Computed values

DFT-PBEsol gives the band of the Ge-H stretch of GeH bonded to Ge and two Si (one mode per cell) at the reacting site after the step SiH4(g) → SiH3* + H* (at two bonded surface atoms (bare Ge and bare Ge)) on Si(110) covered with hydrogen except at the reacting site (cell covering 1.3 square nanometres) (remark: not checked against measurements; the product may have lower forms; rough, from few k-points) an infrared intensity (per cell, summed over both in-plane directions) of 120 km/mol.
r2SCAN+rVV10 predicts that the band of the O-H stretch of weakly hydrogen-bonded OH bonded to Si (one mode per cell) at the reacting site before the step O-H* + Ru(EtCp)(dmpd) → O-Ru(EtCp)* + Hdmpd (dmpd = 2,4-dimethylpentadienyl) on α-cristobalite SiO2(101) surface with 4.9 single silanol groups per nm² (cell covering 1.6 square nanometres) (remark: not checked against measurements) has an infrared intensity (per cell, field normal to the surface) of 18 km/mol.